DFT results

[DFT (PBEsol)] orthorhombic TaNb3N4 [Pmm2, no. 25], V_N^{0} (next to 5 Nb and 1 Ta), 32-atom cell, μi = μi(pure element): defect formation energy = 4.85 eV
[PW91] monoclinic Mg2CdZnO4 [Cm, no. 8], Cd_Zn^{0} (site 2 of 2), 32-atom cell, μi = μi(pure element) (remark: doubtful: it includes the strain energy of another functional's geometry): defect formation energy = 1.13 eV
[PET-OMat-S (machine-learned potential)] tetragonal K2BrCl [P4/mmm, no. 123], V_Br^{0}, 32-atom cell, μi = μi(pure element): defect formation energy = 3.57 eV
[SCAN] SnPtS2Se2 [P3m1], neutral Se vacancy (next to 3 Sn), 24-atom cell, from the pure elements (remark: doubtful: it includes the strain energy of another functional's geometry): defect formation energy = 1.26 eV
[DFT-LDA] hexagonal ZrN [P63/mmc, no. 194], V_Zr^{0}, N-rich limit, 36-atom supercell (remark: doubtful: it includes the strain energy of another functional's geometry): defect formation energy = 0.42 eV
[DFT (PBEsol)] tetragonal InGa2P3 [I-4m2, no. 119], V_Ga^{0}, 30-atom cell, μi = μi(pure element): defect formation energy = 4.34 eV
[MACE-MPA-0 (machine-learned potential)] orthorhombic BaTiO3, V_Ti^{0}, (001) biaxial strain ε = -1.6%, 30-atom cell, relative to the pure elements: defect formation energy = 13.50 eV
[revTPSS] orthorhombic TaAsO5 [Pnma, no. 62], V_O^{0} (site 1 of 4), 28-atom cell, μi = μi(pure element) (remark: doubtful: it includes the strain energy of another functional's geometry): defect formation energy = 2.38 eV
[DFT (PBEsol)] KZnLaH6 [P3m1], neutral Zn vacancy, 54-atom cell, from the pure elements: defect formation energy = 3.39 eV
[DFT-LDA] orthorhombic TiGeSi2O8 [Immm, no. 71], Ti_Si^{0}, 36-atom cell, μi = μi(pure element) (remark: doubtful: it includes the strain energy of another functional's geometry): defect formation energy = -0.80 eV
[PET-OMAD-S (machine-learned potential)] cubic InGa [Pm-3m, no. 221], V_Ga^{0}, Ga-rich limit, 32-atom supercell: defect formation energy = 0.11 eV
[rev-vdW-DF2] tetragonal Zn2SSe [P-4m2, no. 115], Zn_i^{0}, 32-atom cell, μi = μi(pure element) (remark: doubtful: it includes the strain energy of another functional's geometry): defect formation energy = 2.95 eV